Ir₂RhNiAl₄ [#99], Ir_Ni⁰ defect, calculated in a cell of 32 atoms / r2SCAN meta-GGA / average outward movement of the atoms coordinating the defect site: 0.049 angstrom / maximum host-atom displacement: 0.052 angstrom
Fe4Co3NiB4 [Amm2], neutral Fe vacancy (site 2 of 3), 36-atom cell / r2SCAN meta-GGA / average outward movement of the atoms coordinating the defect site: -0.041 angstrom / maximum host-atom displacement: 0.122 angstrom
Sr₂Au₃Zn₄Sn [#115], V_Zn⁰ defect (site 2 of 3), calculated in a cell of 30 atoms / r2SCAN meta-GGA / average outward movement of the atoms coordinating the defect site: 0.006 angstrom / maximum host-atom displacement: 0.109 angstrom
InCoSb [#216], V_In⁰ defect, calculated in a cell of 24 atoms / r2SCAN meta-GGA / average outward movement of the atoms coordinating the defect site: 0.070 angstrom / maximum host-atom displacement: 0.092 angstrom
V₂AlC MAX phase, neutral antisite vanadium on the aluminum sublattice, calculated in a cell of 32 atoms / r2SCAN meta-GGA / average outward movement of the atoms coordinating the defect site: 0.003 angstrom / maximum host-atom displacement: 0.026 angstrom
Ba₂Pd₃AgSb₄ [#115], V_Sb⁰ defect (site 1 of 3), calculated in a cell of 30 atoms / r2SCAN meta-GGA / average outward movement of the atoms coordinating the defect site: 0.116 angstrom / maximum host-atom displacement: 0.124 angstrom
CaSnN2 [R-3m], neutral Sn vacancy, 28-atom cell / r2SCAN meta-GGA / average outward movement of the atoms coordinating the defect site: 0.173 angstrom / maximum host-atom displacement: 0.184 angstrom
NbV2Ga2 [P4/mbm], neutral V-on-Nb antisite, 30-atom cell / r2SCAN meta-GGA / average outward movement of the atoms coordinating the defect site: -0.021 angstrom / maximum host-atom displacement: 0.049 angstrom
HfTi5Ga6 [Immm], neutral Ti-on-Ga antisite (next to 4 Ga, 1 Hf and 7 Ti), 36-atom cell / r2SCAN meta-GGA / average outward movement of the atoms coordinating the defect site: -0.015 angstrom / maximum host-atom displacement: 0.052 angstrom
YAu₂Si₂ [#139], V_Y⁰ defect, calculated in a cell of 25 atoms / r2SCAN meta-GGA / average outward movement of the atoms coordinating the defect site: -0.005 angstrom / maximum host-atom displacement: 0.037 angstrom
CrPt₆Sb [#123], V_Pt⁰ defect (next to 2 Cr, 8 Pt and 2 Sb), calculated in a cell of 32 atoms / GGA-PBEsol / average outward movement of the atoms coordinating the defect site: -0.059 angstrom / maximum host-atom displacement: 0.166 angstrom
LuGe₂TaO₈ [#82], V_Ge⁰ defect (site 2 of 2), calculated in a cell of 24 atoms / HSE06 hybrid DFT / average outward movement of the atoms coordinating the defect site: 0.170 angstrom / maximum host-atom displacement: 0.196 angstrom
L10 CoNi, V_Co⁰ defect, calculated in a cell of 32 atoms / GGA-PBEsol / average outward movement of the atoms coordinating the defect site: -0.017 angstrom / maximum host-atom displacement: 0.035 angstrom
Sn₃GeSi₂ [#119], V_Ge⁰ defect, calculated in a cell of 30 atoms / r2SCAN meta-GGA / average outward movement of the atoms coordinating the defect site: -0.323 angstrom / maximum host-atom displacement: 0.355 angstrom
MnRhPt₆ [#139], Rh_Pt⁰ defect (site 2 of 2), calculated in a cell of 32 atoms / GGA-PBEsol / average outward movement of the atoms coordinating the defect site: -0.016 angstrom / maximum host-atom displacement: 0.020 angstrom
TaRhZn₂ [#99], V_Ta⁰ defect, calculated in a cell of 32 atoms / r2SCAN meta-GGA / average outward movement of the atoms coordinating the defect site: -0.034 angstrom / maximum host-atom displacement: 0.123 angstrom
Hf₃Fe₂Cu [#123], Cu_Fe⁰ defect, calculated in a cell of 24 atoms / r2SCAN meta-GGA / average outward movement of the atoms coordinating the defect site: 0.027 angstrom / maximum host-atom displacement: 0.061 angstrom
Sr₂LaFe₃O₉ [#164], V_Fe⁰ defect (site 1 of 2), calculated in a cell of 45 atoms / r2SCAN meta-GGA / average outward movement of the atoms coordinating the defect site: 0.174 angstrom / maximum host-atom displacement: 0.175 angstrom
Al₂Se₃ [#109], V_Al⁰ defect, calculated in a cell of 30 atoms / r2SCAN meta-GGA / average outward movement of the atoms coordinating the defect site: -0.326 angstrom / maximum host-atom displacement: 1.037 angstrom
CaAu₆Zn₆ [#12], V_Zn⁰ defect (site 2 of 2), calculated in a cell of 26 atoms / r2SCAN meta-GGA / average outward movement of the atoms coordinating the defect site: -0.070 angstrom / maximum host-atom displacement: 0.216 angstrom
TaRhNi₄ [#216], Rh_Ni⁰ defect, calculated in a cell of 24 atoms / r2SCAN meta-GGA / average outward movement of the atoms coordinating the defect site: 0.042 angstrom / maximum host-atom displacement: 0.047 angstrom
Al3NP2 [P63mc], neutral Al vacancy (next to 4 P), 48-atom cell / r2SCAN meta-GGA / average outward movement of the atoms coordinating the defect site: -0.087 angstrom / maximum host-atom displacement: 0.256 angstrom
Sb4SSe3Te2 [Cm], neutral S-on-Sb antisite (site 2 of 4), 30-atom cell / r2SCAN+D3(BJ) / average outward movement of the atoms coordinating the defect site: 0.064 angstrom / maximum host-atom displacement: 0.214 angstrom
YNi₅B₂ [#71], V_Y⁰ defect, calculated in a cell of 32 atoms / r2SCAN meta-GGA / average outward movement of the atoms coordinating the defect site: -0.018 angstrom / maximum host-atom displacement: 0.037 angstrom
Tl₂PdClBr₃ [#38], Cl_Tl⁰ defect, calculated in a cell of 28 atoms / r2SCAN meta-GGA / average outward movement of the atoms coordinating the defect site: -0.020 angstrom / maximum host-atom displacement: 0.480 angstrom
Mg₃Cd₃Zn₂O₈ [#38], V_Zn⁰ defect, calculated in a cell of 32 atoms / r2SCAN meta-GGA / average outward movement of the atoms coordinating the defect site: 0.202 angstrom / maximum host-atom displacement: 0.246 angstrom
RbLiZnSe₂ [#119], V_Zn⁰ defect, calculated in a cell of 25 atoms / r2SCAN meta-GGA / average outward movement of the atoms coordinating the defect site: 0.239 angstrom / maximum host-atom displacement: 0.239 angstrom
Fe4RhPt [F-43m], neutral Rh vacancy, 24-atom cell / r2SCAN meta-GGA / average outward movement of the atoms coordinating the defect site: -0.017 angstrom / maximum host-atom displacement: 0.076 angstrom
NiSbAs [#31], Ni_As⁰ defect, calculated in a cell of 24 atoms / r2SCAN meta-GGA / average outward movement of the atoms coordinating the defect site: -0.028 angstrom / maximum host-atom displacement: 0.417 angstrom
CuMnBr6 [C2/m], neutral Br vacancy (site 2 of 2), 24-atom cell / rVV10 / average outward movement of the atoms coordinating the defect site: 0.190 angstrom / maximum host-atom displacement: 0.276 angstrom
TlSbO3 [R-3], neutral Tl vacancy, 30-atom cell / r2SCAN meta-GGA / average outward movement of the atoms coordinating the defect site: 0.031 angstrom / maximum host-atom displacement: 0.118 angstrom
Hf5Ti2C7 [C2/m], neutral C vacancy (site 4 of 4), 42-atom cell / r2SCAN meta-GGA / average outward movement of the atoms coordinating the defect site: 0.132 angstrom / maximum host-atom displacement: 0.172 angstrom